formula & space group & case & functional & remark & result \\
\hline
ordered ScTiSi0.25Ge0.75 & I4mm, No. 107 & - & MS-PBEl & - & density of states within about 0.4 eV of the Fermi level 0.811 states/eV per atom \\
Nb9Mo7 & Pm-3m, No. 221 & Zr_{Nb} (next to 8 Nb), 1 in every 18 substituted & r2SCAN+SOC & - & density of states within about 0.4 eV of the Fermi level 0.798 states/eV per atom \\
Ta5NbAs3P3 & P3m1 & neutral O interstitial, 36-atom cell & DFT-PBEsol & - & density of states within about 0.4 eV of the Fermi level 0.177 states/eV per atom \\
CoSi & P21/c & - & DFT-PBEsol & - & density of states within about 0.4 eV of the Fermi level 0.241 states/eV per atom \\
Ta2Ru & Cmcm & - & BEEF-vdW & - & density of states within about 0.4 eV of the Fermi level 0.797 states/eV per atom \\
MoAg3S4 & Fmm2, No. 42 & - & DFT (r2SCAN) & - & density of states within about 0.4 eV of the Fermi level 0.411 states/eV per atom \\
KAg3F6 & Cmmm & - & DFT-PBEsol & - & density of states within about 0.4 eV of the Fermi level 0.416 states/eV per atom \\
AgCu3Al12 & Fmmm, No. 69 & Au_{Cu} (next to 4 Ag and 8 Al), 1 in every 6 substituted & HISS & - & density of states within about 0.4 eV of the Fermi level 0.240 states/eV per atom \\
SrYPt2P2 & P-3m1, No. 164 & - & vdW-DF-cx & - & density of states within about 0.4 eV of the Fermi level 0.344 states/eV per atom \\
Mg2La3In4 & C2/m, No. 12 & Mg_{In}^{×} (3-fold site), calculated in a cell of 36 atoms & HSEsol & - & density of states within about 0.4 eV of the Fermi level 0.506 states/eV per atom \\
CaCo2As2 & I4/mmm, No. 139 & V_{Co}^{×}, calculated in a cell of 25 atoms & DFT (r2SCAN) & - & density of states within about 0.4 eV of the Fermi level 0.513 states/eV per atom; spin polarisation near the Fermi level 4.37 %; net spin moment of the cell 7.274 μB; largest spin moment on one atom 0.863 μB \\
pyrochlore Lu2Ru2O7 & - & Mo_{Ru}, 1 in every 8 substituted & hybrid DFT (HSE06) & - & density of states within about 0.4 eV of the Fermi level 0.113 states/eV per atom; spin polarisation near the Fermi level -95.66 %; net spin moment of the cell 14 μB; largest spin moment on one atom 1.365 μB \\
TaWMo2Co12 & P-6m2 & V substituting for Mo, 1 in 6 & r2SCAN+rVV10 & doubtful & density of states within about 0.4 eV of the Fermi level 0.628 states/eV per atom; spin polarisation near the Fermi level -11.16 %; net spin moment of the cell 17.57 μB; largest spin moment on one atom 1.079 μB \\
ordered Zr0.6Ti0.4N & I4/mmm, No. 139 & Ti_{Zr}^{×} (site 2 of 2), calculated in a cell of 50 atoms & DFT-PBEsol & - & density of states within about 0.4 eV of the Fermi level 0.406 states/eV per atom \\
LaZnAl2Si & I4mm, No. 107 & V_{La}^{×}, calculated in a cell of 25 atoms & BEEF-vdW & - & density of states within about 0.4 eV of the Fermi level 0.431 states/eV per atom \\
Hf5Pt3 & P63/mcm, No. 193 & - & DFT-PBEsol & - & density of states within about 0.4 eV of the Fermi level 0.888 states/eV per atom \\
Ti2In5 & P4/mbm & Sn substituting for Ti, 1 in 8 & HSEsol & - & density of states within about 0.4 eV of the Fermi level 0.455 states/eV per atom \\
PdCu2Se4 & Imma, No. 74 & - & DFT (r2SCAN) & - & density of states within about 0.4 eV of the Fermi level 0.610 states/eV per atom \\
ZrNb2MoS8 & P3m1, No. 156 & Mo_{Nb}^{×} (site 2 of 2), calculated in a cell of 36 atoms & mBEEF & doubtful: a missing or small moment may come from starting with too little spin, or none & density of states within about 0.4 eV of the Fermi level 0.345 states/eV per atom; spin polarisation near the Fermi level -12.20 %; net spin moment of the cell 1.337 μB; largest spin moment on one atom 0.368 μB \\
Ba2TiNbO6 & P4/mmm, No. 123 & - & DFT-PBEsol & - & density of states within about 0.4 eV of the Fermi level 0.198 states/eV per atom \\
HfTiIr4Zn2 & P4/mmm & neutral Hf vacancy, 32-atom cell & HSE12s & - & density of states within about 0.4 eV of the Fermi level 0.247 states/eV per atom \\
Ba2Zn4In3Sn & P-4m2 & Al substituting for Zn (site 2 of 3), 1 in 16 & WC & - & density of states within about 0.4 eV of the Fermi level 0.408 states/eV per atom \\
La3IrO7 & Cmcm, No. 63 & - & DFT-PBEsol & - & density of states within about 0.4 eV of the Fermi level 0.404 states/eV per atom; spin polarisation near the Fermi level -36.93 %; largest spin moment on one atom 0.837 μB \\
ScCoCuIn & F-43m & neutral In-on-Cu antisite, 32-atom cell & DFT (r2SCAN) & - & density of states within about 0.4 eV of the Fermi level 0.387 states/eV per atom; spin polarisation near the Fermi level -6.55 %; largest spin moment on one atom 1.749 μB \\